HF-facilitated water attack on cluster-modeled SiGe (GeH2(SiH3)-SiH3) with Ge-Si bond rupture in an aqueous medium, 3 extra explicit H2O, [etchant] = 1 M, direct route, no adduct by ωB97M-V/SMD//B3LYP-D4 (remark: this method missed its lab check; ωB97M-V's barriers for Ge and SiGe are far above those from measured etch rates) -> electronic part (gas phase) of the Gibbs activation barrier at 25 °C 186.4 kJ mol⁻¹, implicit solvation contribution to the free energy barrier at 25 °C -45.8 kJ mol⁻¹, zero-point vibrational energy (ZPVE) contribution to the Gibbs energy of activation at 25 °C -7.4 kJ mol⁻¹, thermal enthalpy contribution to the Gibbs free energy of activation at 25 °C 3.0 kJ mol⁻¹, contribution of the entropy of activation to ΔG‡ at 25 °C (−TΔS‡) 46.7 kJ mol⁻¹
the reaction Co(acac)3(g) + 1/2 H2(g) + 2 SiH4(g) → CoSi2(s) + 2 CH2CO(g) + 5 C2H4(g) + CO(g) + 3 H2O(g), acac: acetylacetonate by ωB97M(2) with measured sublimation enthalpies and rev-vdW-DF2's formation energy of the solid (remark: the same calculation in ωB97M-V missed its lab check) -> ΔH_298K for the reaction 4.07 eV
F adsorbed on a freestanding phosphorene monolayer by dielectric-dependent range-separated hybrid r2SCAN (remark: such values missed their lab check) -> donor level (1+/0) above E_v 0.74 eV, donor level (1+/0) below E_c 1.41 eV, Fermi-level position of the +1/0 charge-state transition, with the vacuum level as zero -5.02 eV, acceptor level (0/1-) above E_v 1.53 eV, acceptor level (0/1-) below E_c 0.62 eV, Fermi-level position of the 0/-1 charge-state transition, with the vacuum level as zero -4.23 eV
Si2N2O (amorphous), reaction Si-O + HF → Si-F + H-O of one molecule with one Si-O bond, scission of one 1.63 Å bond chosen for its low-lying transition state, with 3 O and 1 N around the attacked silicon and 2 Si subtending 120° at the leaving oxygen by r2SCAN+rVV10 (remark: barely checked against measurements; a learned potential made the glass; probably about 0.2 eV too low, to judge by coupled cluster on molecules; the attacked bond doesn't fully break) -> energy of the activated complex relative to the free gas and the bare glass 0.01 eV, transition-state energy above the molecule's lowest state beside the bond 0.63 eV
Co [P63/mmc], under a constant hydrostatic tension of 2 GPa, in tension along [2-1-10], other stresses relaxed, stress and strain counted from the hydrostatic state by PBEsol -> true stress at 10% tensile strain 12.4 GPa
gaseous tetraethyltin (SnEt4), Sn atom (bonded to 4 C), free molecule by r2SCAN ΔSCF on r2SCAN+rVV10 geometries -> core-level Sn 3d5/2 binding-energy shift (relative to Sn bonded to 4 C in gaseous SnMe4) -0.46 eV, initial-state part of the Sn 3d5/2 shift (relative to Sn bonded to 4 C in gaseous SnMe4) -0.19 eV, final-state (screening) part of the Sn 3d5/2 shift (relative to Sn bonded to 4 C in gaseous SnMe4) -0.27 eV
N vacancy near the pseudomorphic Al0.25Ga0.75N/GaN(0001) interface, GaN (0001) Ga-face against Al0.25Ga0.75N, interface 1, 6.0 Å into Al0.25Ga0.75N, site bonded to 1 Al + 3 Ga by HSE06 (remark: one site in one model; a metastable level; this method missed its lab check) -> defect transition level (+2/+1) above E_V of Al0.25Ga0.75N 0.67 eV, E_CBM(Al0.25Ga0.75N) − ε(+2/+1) 3.04 eV
extra potassium atom in porous organosilicate glass (SiCOH) with a 2:3 methyl-to-Si ratio, in the 0 charge state, mean over the most stable site of each cell by r2SCAN (remark: not checked against measurements; the glass is a bond-switching model; charge or spin leaves the guest in some cells) -> solution energy relative to bulk K 0.45 eV, insertion energy relative to an isolated K atom -0.40 eV
amorphous In-Zn mixed oxide with a molar In-to-Zn ratio of 1:3, Zn atom (neighbours O at 1.97, 1.98 and 2.01 Å; H at 1.67 Å; nearest metal Zn at 2.69 Å; 1.67 Å from the defect) at interstitial H (charge -1; as H on metal; nearest metals Zn at 1.7 Å, Zn at 1.7 Å, Zn at 2.6 Å, Zn at 2.6 Å and Zn at 2.7 Å) by r2SCAN ΔSCF (remark: not checked against measurements; a learned potential made the glass; usually not the lowest form at this charge; without the cell's charged background, about 0.2 eV higher per unit of positive charge) -> E_B(Zn 2p) − ⟨E_B(Zn 2p, defect-free film)⟩ 0.11 eV
amorphous TiO2 surface with an OH density of 4.1 nm⁻², tetrakis(dimethylamido)hafnium adsorbed on a full inhibitor layer of acetic acid (bound by AcOH + OH* → C2H3O2* + H2O; 4.1 per nm²), less one molecule per cell,, simulation cell cross-section 1.46 nm² by rev-vdW-DF2//r2SCAN+rVV10 (remark: not checked against measurements; one patch of a glass that a learned potential made) -> adsorption energy of the intact molecule, negative when bound -0.83 eV
AlH(CH3)Cl* → AlH(CH3)* + Cl* on Al/Ir-terminated IrAl(110) by harmonic transition-state theory on rev-vdW-DF2 (remark: this method missed its lab check on barriers) -> log10 of the reaction probability per gas-surface collision at 300 °C 0.0
gas-phase reaction BCl2(NEt2) → BCl2(NHEt) + C2H4 by transition-state theory on CCSD(T)//PBE0-D3(BJ) (remark: not checked against measurements) -> common logarithm of the unimolecular rate coefficient in the high-pressure limit (s⁻¹), 200 °C -24.5, common logarithm of the unimolecular rate coefficient in the high-pressure limit (s⁻¹), 300 °C -17.7, common logarithm of the unimolecular rate coefficient in the high-pressure limit (s⁻¹), 400 °C -12.9
Si (silicon), nickel at an interstitial site paired with aluminum at a substitutional site, charge 0, spin 1/2, about Cs symmetry, nucleus: Ni with 5 Si at 2.31 to 2.38 Å and 1 Al at 2.36 Å, part of the defect and with the most spin by r2SCAN on HSE06 geometries (remark: not checked against measurements; rough, as it's sensitive to the k-mesh) -> ⁶¹Ni quadrupole coupling constant -6.29 MHz
unsupported (011) nanosheet comprising 8 cationic layers of orthorhombic Pca21-HfO2, polarized along c, with OH⁻ and H⁺ bound to the positive and negative surfaces respectively, each at a coverage of 2 per 37 Å² by r2SCAN on r2SCAN+rVV10 geometries (remark: not checked against measurements) -> E_rel of the parent crystal (reference: bulk monoclinic P21/c) 61.7 meV per cation
the reactant complex of the gas-phase ligand exchange ZnCl2 + Al(C2H5)3 → Zn(C2H5)Cl + Al(C2H5)2Cl, singlet by ωB97M-V//ωB97X-D3(BJ) (remark: not checked against measurements) -> enthalpy relative to the separated reactants at 298 K -64.3 kJ mol⁻¹
bilayer of α-In2Se3-type Ga2Se3 (fourfold side down) in AbBcA CaAbC stacking, site order: bottom to top, uppercase = anion by HSE06 on r2SCAN+rVV10 geometries (remark: not checked against measurements) -> theoretical band gap E_g 0.59 eV
Rh (rhodium metal) [#225], interstitial N paired with interstitial O, 108-site supercell, pair separation 2.30 Å, 1 common host neighbor, N coordinated by 4 Rh and O by 4 Rh by RPBE on rescaled r2SCAN geometries (remark: not checked against measurements) -> binding energy E_b (positive values indicate an attractive interaction) -0.949 eV
gaseous acetone, C atom (bonded to 3 H and C; one of 2 alike), isolated molecule by r2SCAN ΔSCF on r2SCAN+rVV10 geometries -> C 1s XPS binding energy on the vacuum scale with single-line experimental calibration 291.13 eV, ΔBE(C 1s) vs. gas-phase CH4 (reference C bonded to 4 H) 0.29 eV, initial-state term of ΔE_B(C 1s) relative to C attached to 4 H in CH4 gas 0.76 eV, final-state relaxation contribution to the C 1s chemical shift from carbon bonded to 4 hydrogen atoms in the free CH4 molecule -0.47 eV
the gas-phase dissociative ionization e⁻ + InF2(OH) → InF2⁺ + OH + 2 e⁻ by r2SCAN-D4//ωB97X-D3(BJ) (remark: not checked against measurements) -> thermochemical threshold at 0 K 12.33 eV
gas-phase dissociative ionization e⁻ + GeEtCl3 → GeEtCl2⁺ + Cl + 2 e⁻ by ωB97M-V//ωB97X-D3(BJ) (remark: not checked against measurements) -> thermochemical threshold at 0 K 11.53 eV
first transition state in the aqueous cleavage of the Si-Cl bond of Si(OSiH3)(OH)2-Cl (a cluster model of SiO2 with leftover Cl) by F⁻, 3 further explicit waters, etchant at 1 mol/L, associative path; at this point: Si-F forms by B3LYP-D4/C-PCM -> Si–Cl(leaving group) distance 2.143 Å, abs(ν_imag) 151 cm^-1, r(Si–F, forming) 2.344 Å, attack angle relative to the bond to the leaving group 178 °
a-Ta2O5 (4.7 OH/nm²), band of the O-H stretch of hydrogen-bonded OH bonded to Ta (one mode per cell), supercell cross-section 1.3 nm² by rev-vdW-DF2 (remark: such values missed their lab check in r2SCAN+rVV10; one small patch, and a learned potential made the glass) -> ω_harm 3333 cm^-1
EtI adsorbed on bare θ-TaN(0001), ending in Ta, molecular adsorption, coverage 1.12 nm⁻² by r2SCAN+rVV10 (remark: the surface is metastable, as it has a lower form; at best metastable, as a reacted form is lower in r2SCAN+rVV10) -> E_def(surface) 0.05 eV, molecular deformation energy on adsorption 0.11 eV, adsorbate-slab interaction energy, excluding deformation energies -2.17 eV, adsorption energy contribution from nonlocal vdW correlation -0.45 eV
Pt(111) without adsorbates, one impact of a neutral 14.3 eV Xe atom, θ_i = 45° from the normal, impact parameters b_1 = 0.97 Å and b_2 = 1.34 Å (both top-layer Pt), T_s = 0 K, depth = 0 at the topmost host atom, negative above by r2SCAN molecular dynamics (remark: one trajectory, not a mean) -> net potential-energy increase ΔE_p after 316.6 fs 3.30 eV